| crystal | symmetry | method | magnetic moment [μB per atom] |
|---|---|---|---|
| rhombohedral CaMg15Sn16O48 | R3 | r2SCANh | 0.00 |